Calculated properties

Calculations on the reaction O-SiHMe(OEt)* + H2O → O-SiHMe(OH)* + EtOH (co-reactant's ligand exchange; following O-H* + SiHMe(OEt)2 → O-SiHMe(OEt)* + EtOH; the grafted Si is bonded to one O of the surface) on α-cristobalite SiO2(101) slab with 4.9 single Si–OH groups per square nanometer of surface (1.63 nm² cell) with transition-state theory on rev-vdW-DF2//r2SCAN+rVV10 (remark: r2SCAN+rVV10 missed its lab check on barriers; a higher saddle may lie on the way) yield a log10 of the rate constant (s⁻¹) for reaction from the adsorbed state at 300 °C of 2.2 and a log10 of the rate constant (s⁻¹) for reaction from the adsorbed state at 400 °C of 3.5.